## hexagonal Ni$_7$Cu$_2$ (P$\bar{6}$2m)
DFT-PBEsol results
DOS near E$_F$ (about ±0.2 eV): 1.630 states/eV per atom
near-E$_F$ spin polarization: -76.64 %
shear modulus (VRH average): 65.28 GPa
VRH-averaged elastic modulus E: 177.5 GPa
c$_{11}$: 335.5 GPa
c$_{12}$: 178.1 GPa